Hf$_2$Si, (10$\bar{1}$0)-oriented film, ca. 12 Å thick / rev-vdW-DF2 / calculated energy band gap: 0.00 eV
YPtAu$_2$ in #119, neutral gold vacancy (site 2 of 2), 36 atoms per supercell, pure elements as reference / SevenNet-0 (machine-learned potential) / formation enthalpy: 0.52 eV
In$_5$GaP$_6$ in #21, neutral phosphorus vacancy (next to 1 Ga and 3 In), supercell size: 24 atoms / HSE06 (remark: doubtful) / total spin moment per cell: 0.000 μ_B / largest atomic spin magnetic moment: 0.000 μ_B
CaRuBN in #129, substitutional phosphorus on the nitrogen site, 1 of 8 replaced / HSE06 / N(E) within ~0.4 eV of E$_F$: 0.245 states/eV per atom